Crystal & Space group & System & Theory & Result \\
\hline
barium aluminum telluride (BaAl2Te4) & Cccm & - & MS-B86bl & reciprocal of the direction-averaged inverse hole effective mass 0.652 m₀ \\
Ga7AlS8 & P3m1 & - & r2SCAN & computed min. direct gap 2.244 eV \\
ordered InTe0.5Se0.5 & Cm & uniaxial strain ∥ [010]: +2% & HSE06+D3 & distance from indium to the furthest atom in its first coordination sphere 2.861 angstrom; mean lateral strain ε_lat -1.213 % \\
TaVRh2 intermetallic & P4/mmm & - & LDA & mean density of states in a window of roughly ±0.4 eV centred on E_F 1.006 states/eV per atom \\
MgSrAu2Zn2 intermetallic & P-3m1 & - & r2SCAN & ρλ along the c-axis 26.44 10⁻¹⁶ Ω m² \\
Y2FeZnC & P4/mmm & +3.6% uniaxial strain along [110] & PET-OMat-S (machine-learned potential) & atomic volume 18.3 Å³/atom \\
TaPdIn intermetallic & Cmcm & - & HSE06 & computed energy gap 0.00 eV \\
rubidium aluminum oxide (RbAlO2) & I-42d & - & AM05 & computed min. direct gap 3.920 eV \\